We ran r2SCAN on BaPd2Te4 [P2_1/m, No. 11] and found that its hole effective mass (harmonic mean over directions) is 0.736 m0.
When CsRbK4I6 [C2/m, No. 12] is calculated with r2SCAN, the hole effective mass (harmonic mean over directions) is 1.186 m0.